DFT results

tetragonal CoNi4Be [P4/mmm, tetragonal] | r2SCAN | largest atom-resolved magnetic moment: 2.01 Bohr magnetons | saturation magnetization: 0.00 T | magnitude of the spin polarisation P at the Fermi energy: 0.00 % | ferromagnetic stabilization energy relative to the lowest competing magnetic order: -5 meV per magnetic atom
monoclinic Ni2Co(PO4)2 [P21, monoclinic] | r²SCAN+U | volume: 10.9 Å3/atom
hexagonal SrYSi4N7 [P63mc, hexagonal] | r²SCAN+rVV10 | calculated density: 4.20 g/cc | energy above the convex hull of competing phases: -7 meV atom⁻¹ | cohesive energy: 6.09 eV atom⁻¹
tetragonal W5Mn4Ru [P4/mmm, tetragonal], (201) facet | r2SCAN | surface energy σ: 2.70 J/m2
monoclinic CsNaZn3O4 [Cm, monoclinic], (100) facet | r2SCAN | surface energy σ: 0.50 J/m2
Fe7Co [Im-3m], double counting: fixed, bands: r2scan, kelvin: 600 | r²SCAN+DMFT at 600 K with a fixed double counting | magnetic-ion share of the DMFT DOS at the gap edge where that share is smaller (0 if gapless or if a wide band sets the gap): 0.00 %
tetragonal Zr4Ir [P-421c, tetragonal] | r2SCAN | E_f: -0.27 eV atom⁻¹
orthorhombic ErCoB [Pnma, orthorhombic] | r2SCAN | bulk modulus B_0: 108 GPa